First-principles data

Q: What does r2SCAN meta-GGA give for an O atom (bonded to 2 In and 1 Ga; 2.83 Å from the defect) at an O vacancy (charge 0; the missing O was bonded to 1 In and 2 Ga; nearest metals In at 1.5 Å, Ga at 1.7 Å, Ga at 2.8 Å, Zn at 3.2 Å and Zn at 3.3 Å) in amorphous indium gallium zinc oxide with an atomic ratio of In:Ga:Zn = 2:1:1 (remark: not checked against measurements; a learned potential made the glass; with the core hole its sign may differ)?
A: The O 1s binding energy shift in the initial-state approximation, relative to the O mean in the pristine film is -0.10 eV and the initial-state chemical shift of the O 1s XPS binding energy from the same atom's defect-free value is 0.15 eV.

Task: estimate the ωB97M-V//ωB97X-D3(BJ) result for the gas-phase ion-pair formation e⁻ + InMe(OtBu) → InMe⁺ + OtBu⁻ + e⁻ (remark: not checked against measurements).
Answer: 0 K thermochemical limit for the reaction 7.56 eV

Task: estimate the PBE0-D3(BJ)//ωB97X-D3(BJ) result for the NF2 + H⁻ channel of DEA to gaseous NHF2 (remark: not checked against measurements).
Answer: 0 K thermochemical limit for the reaction 2.33 eV

Task: estimate the ωB97X-D3(BJ) result for gaseous Au(CNMe)⁺ (singlet, cation of: (methyl isocyanide)gold).
Answer: Hirshfeld charge on Au 0.60 e and Hirshfeld charge on the methyl isocyanide ligand 0.40 e

Task: estimate the r2SCAN + a Boltzmann size-effect model result for 211 MAX phase Ti$_{2}$AlC (averaged over orientations, single crystal with fully diffuse surfaces) (remark: not checked against measurements; its bulk resistivity comes from a calculation that missed its lab check).
Answer: electrical resistivity at T = 295 K for a square cross-section interconnect line with 5 nm width 71.5 uOhm cm, electrical resistivity at T = 295 K for a square cross-section interconnect line with 10 nm width 43.4 uOhm cm, electrical resistivity at T = 295 K for a square cross-section interconnect line with 20 nm width 29.2 uOhm cm and electrical resistivity at T = 295 K for a square cross-section interconnect line with 50 nm width 20.9 uOhm cm

Task: estimate the r2SCAN+rVV10 with PBEsol's Born charges and ε∞ result for rutile TiO2 ((110) film clamped to the lattice of RuO2, space group Cmm2, the ideal rutile cell's axes a ≤ b, single domain at 0 K and fixed strain) (remark: this method missed its lab check; the cell is polar, so this may be a frozen ferroelectric's response; undoped rutile TiO2 comes out much too soft).
Answer: average total (electronic + ionic) dielectric constant 120, out-of-plane static dielectric constant 172, static dielectric constant ε$_{0}$ in the a direction 134, static κ along the b axis 134 and static relative permittivity along the c axis 92.8

Q: What does LC-ωPBE-D3(BJ)/SMD//B3LYP-D4 with no outer waters give for the ligand-exchange equilibrium [MoO$_{3}$(OH)]⁻ + H$_{4}$SiO$_{4}$ ⇌ [MoO$_{3}$(H$_{3}$SiO$_{4}$)]⁻ + H$_{2}$O in water (ligand, in any protonation state: silicate) (remark: not checked against measurements, and ωB97M-V/SMD's mean absolute error on binding constants is 8.1 log units)?
A: The log K value for the reaction at 25 °C is 1.4.

Task: estimate the rev-vdW-DF2//r2SCAN+rVV10 result for Zr(NEtMe)4 adsorbed on amorphous InGaZnO4 with 6.9 OH per nm² (coverage 0.43 per nm², intact) (remark: not checked against measurements; one small patch, and a learned potential made the glass; the surface is metastable, as it has a lower form; at best metastable, as a reacted form is lower in r2SCAN+rVV10).
Answer: ΔE$_{ads}$ (negative means binding) -1.83 eV